r2SCAN+rVV10 run on C₁₇H₁₅BrOS (P2₁) finished: n(C 2p) per atom summed over filled states = 2.8, normalized first moment of the occupied C 2p projected density of states about the VBM = -5.13 eV, n(H 1s) per atom summed over filled states = 0.7, normalized first moment of the occupied H 1s projected density of states about the VBM = -5.69 eV, n(O 2p) per atom summed over filled states = 4.1, normalized first moment of the occupied O 2p projected density of states about the VBM = -5.79 eV
DFT-r2SCAN run on Sc₃MgAu₂ (Pmc2₁) finished: n(Sc 3d) per atom summed over filled states = 1.9, scandium 3d band centre (filled states only, Fermi level at zero) = -1.75 eV, n(Au 5d) per atom summed over filled states = 9.5, gold 5d band centre (filled states only, Fermi level at zero) = -5.32 eV
DFT-r2SCAN run on Rh2GaAs (P21/c) finished: n(As 4s) per atom summed over filled states = 1.5, arsenic 4s band centre (filled states only, Fermi level at zero) = -12.00 eV, n(As 4p) per atom summed over filled states = 3.2, arsenic 4p band centre (filled states only, Fermi level at zero) = -4.61 eV
DFT-r2SCAN run on La₂PdPt₃Al₂ (P3m1) finished: n(La 5d) per atom summed over filled states = 2.0, lanthanum 5d band centre (filled states only, Fermi level at zero) = -2.84 eV, n(La 4f) per atom summed over filled states = 0.2, lanthanum 4f band centre (filled states only, Fermi level at zero) = -2.39 eV, n(Pd 4d) per atom summed over filled states = 9.3, palladium 4d band centre (filled states only, Fermi level at zero) = -3.41 eV
r2SCAN+rVV10 run on C₃H₆P₂O₃ (Pmn2₁) finished: n(C 2p) per atom summed over filled states = 3.0, normalized first moment of the occupied C 2p projected density of states about the VBM = -5.09 eV, n(H 1s) per atom summed over filled states = 0.7, normalized first moment of the occupied H 1s projected density of states about the VBM = -5.85 eV, n(P 3p) per atom summed over filled states = 2.4, normalized first moment of the occupied P 3p projected density of states about the VBM = -2.74 eV
DFT-r2SCAN run on Ta12O29(AsO4) (C2) finished: n(Ta 5d) per atom summed over filled states = 2.3, tantalum 5d band centre (filled states only, Fermi level at zero) = -3.80 eV, n(As 4s) per atom summed over filled states = 0.5, arsenic 4s band centre (filled states only, Fermi level at zero) = -8.76 eV, n(As 4p) per atom summed over filled states = 1.1, arsenic 4p band centre (filled states only, Fermi level at zero) = -5.00 eV
r2SCAN+rVV10 run on K₃AgU₂S₆ (C2/m) finished: n(K 3p) per atom summed over filled states = 6.0, potassium 3p band centre (filled states only, Fermi level at zero) = -14.48 eV, n(Ag 4d) per atom summed over filled states = 9.9, silver 4d band centre (filled states only, Fermi level at zero) = -3.78 eV, n(U 6d) per atom summed over filled states = 2.4, n(U 5f) per atom summed over filled states = 2.9
r2SCAN+U run on K₂Zn₄Mn₂Si₄O₁₅ (Imm2) finished: n(K 3p) per atom summed over filled states = 6.0, normalized first moment of the occupied K 3p projected density of states about the VBM = -12.90 eV, n(Zn 3d) per atom summed over filled states = 9.9, normalized first moment of the occupied Zn 3d projected density of states about the VBM = -5.73 eV, n(Mn 3d) per atom summed over filled states = 5.2, normalized first moment of the occupied Mn 3d projected density of states about the VBM = -2.12 eV
DFT-r2SCAN run on BiPdIrO₆ (P4₂nm) finished: n(Ir 5d) per atom summed over filled states = 6.5, iridium 5d band centre (filled states only, Fermi level at zero) = -4.11 eV, n(O 2p) per atom summed over filled states = 4.9, oxygen 2p band centre (filled states only, Fermi level at zero) = -4.35 eV
r2SCAN+U run on BiCr₃(BO₃)₄ (R32) finished: n(Bi 6s) per atom summed over filled states = 1.9, normalized first moment of the occupied Bi 6s projected density of states about the VBM = -8.88 eV, n(Bi 6p) per atom summed over filled states = 1.2, normalized first moment of the occupied Bi 6p projected density of states about the VBM = -4.85 eV, n(Cr 3d) per atom summed over filled states = 4.0, normalized first moment of the occupied Cr 3d projected density of states about the VBM = -2.43 eV
r2SCAN+rVV10 run on Nb₃SBr₇ (P3m1) finished: n(Nb 4d) per atom summed over filled states = 4.0, normalized first moment of the occupied Nb 4d projected density of states about the VBM = -2.53 eV, n(S 3p) per atom summed over filled states = 4.3, normalized first moment of the occupied S 3p projected density of states about the VBM = -3.12 eV, n(Br 4p) per atom summed over filled states = 5.2, normalized first moment of the occupied Br 4p projected density of states about the VBM = -3.49 eV
DFT-r2SCAN run on Pb₂B₅O₉I (Pnn2) finished: n(Pb 6s) per atom summed over filled states = 1.9, normalized first moment of the occupied Pb 6s projected density of states about the VBM = -5.75 eV, n(Pb 6p) per atom summed over filled states = 1.0, normalized first moment of the occupied Pb 6p projected density of states about the VBM = -3.08 eV, n(B 2p) per atom summed over filled states = 1.1, normalized first moment of the occupied B 2p projected density of states about the VBM = -5.94 eV
DFT-r2SCAN run on Sc₅NS₄ (I4/mmm) finished: n(Sc 3d) per atom summed over filled states = 1.8, scandium 3d band centre (filled states only, Fermi level at zero) = -3.33 eV, n(N 2p) per atom summed over filled states = 4.2, nitrogen 2p band centre (filled states only, Fermi level at zero) = -4.05 eV, n(S 3p) per atom summed over filled states = 4.8, sulfur 3p band centre (filled states only, Fermi level at zero) = -5.53 eV
r2SCAN+rVV10 run on C₁₂H₁₄O₄Zn (Cc) finished: n(O 2p) per atom summed over filled states = 4.8, normalized first moment of the occupied O 2p projected density of states about the VBM = -3.23 eV
DFT-r2SCAN run on Yb₅Sn₃ (I4/mcm) finished: n(Yb 5d) per atom summed over filled states = 1.6, ytterbium 5d band centre (filled states only, Fermi level at zero) = -2.54 eV, n(Yb 4f) per atom summed over filled states = 13.8, ytterbium 4f band centre (filled states only, Fermi level at zero) = -0.33 eV, n(Sn 5s) per atom summed over filled states = 1.2, tin 5s band centre (filled states only, Fermi level at zero) = -7.34 eV
DFT-r2SCAN run on Sc8MgHf2 (C2/m) finished: n(Sc 3d) per atom summed over filled states = 1.9, scandium 3d band centre (filled states only, Fermi level at zero) = -0.96 eV, n(Hf 5d) per atom summed over filled states = 3.2, hafnium 5d band centre (filled states only, Fermi level at zero) = -1.11 eV
DFT-r2SCAN run on EuGdCuS₃ (Cmcm) finished: n(Eu 5d) per atom summed over filled states = 1.4, n(Eu 4f) per atom summed over filled states = 6.9, normalized first moment of the occupied Eu 4f projected density of states about the VBM = -0.06 eV, n(Gd 5d) per atom summed over filled states = 1.9, n(Gd 4f) per atom summed over filled states = 7.1, normalized first moment of the occupied Gd 4f projected density of states about the VBM = -5.80 eV
DFT-r2SCAN run on SrHgZnF₆ (P-31c) finished: n(Hg 5d) per atom summed over filled states = 9.9, normalized first moment of the occupied Hg 5d projected density of states about the VBM = -3.63 eV, n(Zn 3d) per atom summed over filled states = 10, normalized first moment of the occupied Zn 3d projected density of states about the VBM = -2.62 eV, n(F 2p) per atom summed over filled states = 5.8, normalized first moment of the occupied F 2p projected density of states about the VBM = -2.24 eV
r2SCAN+rVV10 run on GaGeSe₃ (P-31m) finished: n(Se 4p) per atom summed over filled states = 4.3, normalized first moment of the occupied Se 4p projected density of states about the VBM = -2.48 eV
DFT-r2SCAN run on CuNiMnS4 (Imma) finished: n(S 3p) per atom summed over filled states = 4.7, sulfur 3p band centre (filled states only, Fermi level at zero) = -4.02 eV
DFT-r2SCAN run on Y₃Ru₂Ge₂ (Pbcm) finished: n(Y 4d) per atom summed over filled states = 1.9, yttrium 4d band centre (filled states only, Fermi level at zero) = -2.24 eV, n(Ru 4d) per atom summed over filled states = 7.6, ruthenium 4d band centre (filled states only, Fermi level at zero) = -2.04 eV, n(Ge 4s) per atom summed over filled states = 1.3, germanium 4s band centre (filled states only, Fermi level at zero) = -8.94 eV
r2SCAN+rVV10 run on SrAu2Bi (Fm-3m) finished: n(Au 5d) per atom summed over filled states = 9.8, gold 5d band centre (filled states only, Fermi level at zero) = -4.29 eV, n(Bi 6s) per atom summed over filled states = 1.9, bismuth 6s band centre (filled states only, Fermi level at zero) = -11.15 eV, n(Bi 6p) per atom summed over filled states = 3.8, bismuth 6p band centre (filled states only, Fermi level at zero) = -3.04 eV
r2SCAN+rVV10 run on C12H12CuN10O2 (P21/c) finished: n(Cu 3d) per atom summed over filled states = 9.3, normalized first moment of the occupied Cu 3d projected density of states about the VBM = -2.18 eV, n(C 2p) per atom summed over filled states = 2.6, normalized first moment of the occupied C 2p projected density of states about the VBM = -5.39 eV, n(O 2p) per atom summed over filled states = 5.1, normalized first moment of the occupied O 2p projected density of states about the VBM = -4.05 eV
r2SCAN+U run on CsK₂WF₆ (P2₁/c) finished: n(Cs 5p) per atom summed over filled states = 5.9, normalized first moment of the occupied Cs 5p projected density of states about the VBM = -8.48 eV, n(K 3p) per atom summed over filled states = 6.0, normalized first moment of the occupied K 3p projected density of states about the VBM = -13.30 eV, n(W 5d) per atom summed over filled states = 3.8, normalized first moment of the occupied W 5d projected density of states about the VBM = -2.45 eV